Simulation summary

Zn4TeSe3 (#160) was studied in DFT-HSE06, where its computed E_g^dir equals 1.42 eV, its computed band gap including spin-orbit coupling equals 1.12 eV, its density equals 5.29 g/cm^3 and its energy above the convex hull of competing phases equals 22 meV atom⁻¹. InNaS2 (#166) was studied in DFT-HSE06, where its computed E_g^dir equals 3.02 eV. Within DFT-HSE06, Cu2GeTeS2 (Imm2) is found to have a computed E_g^dir of 1.27 eV. Al2SiSe (I-42d) was studied in DFT-HSE06, where its computed E_g^dir equals 1.97 eV and its computed band gap including spin-orbit coupling equals 1.77 eV. NaNb2O8As (#14) was studied in DFT-HSE06, where its computed E_g^dir equals 4.47 eV and its computed band gap including spin-orbit coupling equals 4.45 eV. Ga2Sr3O6 (#64) was studied in DFT-HSE06, where its computed E_g^dir equals 3.23 eV. Within DFT-HSE06, GaGeO3 (#162) is found to have a computed E_g^dir of 4.03 eV. Within DFT-r2SCAN, V2SrO6 (#62) is found to have a computed E_g^dir of 3.10 eV. Within DFT-HSE06, Ca2HoMoO6 (P21/c) (remark: 4f levels left out) is found to have a computed E_g^dir of 1.61 eV. Within DFT-HSE06, In5As3S3 (#8) is found to have a computed E_g^dir of 1.44 eV. Bi2GeTe4 (#166) was studied in DFT-HSE06, where its computed E_g^dir equals 0.86 eV. Experiment gives it a band gap of 0.18 eV. Within DFT-HSE06, Al4Se3 (Pnnm) is found to have a computed E_g^dir of 0.66 eV. Within DFT-HSE06, Mo2Se3S (P3m1) is found to have a computed E_g^dir of 1.50 eV. TaAgO3 (#221) was studied in DFT-HSE06, where its computed E_g^dir equals 3.77 eV. OsNiF6 (#148) was studied in DFT-HSE06, where its computed E_g^dir equals 2.25 eV. C-type Pm2O3 was studied in DFT-HSE06 (remark: 4f levels left out), where its computed E_g^dir equals 5.26 eV. Within HSE06+D3, Bi4Te5S (Cm) is found to have a computed E_g^dir of 0.63 eV, a density of 8.01 g/cm^3 and an energy above the convex hull of competing phases of 31 meV atom⁻¹. CdCu2GeTe2S2 (#5) was studied in DFT-HSE06, where its computed E_g^dir equals 1.10 eV. Within DFT-HSE06, Ir2Ra3O9 (#167) is found to have a computed E_g^dir of 2.37 eV and a computed band gap including spin-orbit coupling of 2.16 eV. BaP3 (#12) was studied in DFT-HSE06, where its computed E_g^dir equals 1.33 eV. Within DFT-HSE06, Tb2CN3Br (#65) (remark: 4f levels left out) is found to have a computed E_g^dir of 3.54 eV. TiPb3O5 (#4) was studied in HSEsol, where its computed E_g^dir equals 3.72 eV, its density equals 7.89 g/cm^3 and its energy above the convex hull of competing phases equals 41 meV atom⁻¹. La2Sr2O5 (#64) was studied in DFT-HSE06, where its computed E_g^dir equals 4.95 eV and its computed band gap including spin-orbit coupling equals 4.91 eV. Within r2SCANh, CdCu2GeTe3S (#8) is found to have a computed E_g^dir of 0.80 eV, a density of 5.78 g/cm^3 and an energy above the convex hull of competing phases of 25 meV atom⁻¹.